compound & space group & theory & theoretical junction material's electronic gap including spin–orbit effects [eV] \\
\hline
KMg$_{2}$BiSe & P2$_{1}$/m, #11 & HSE06 with spin-orbit coupling, on the junction's k-mesh & 1.60 \\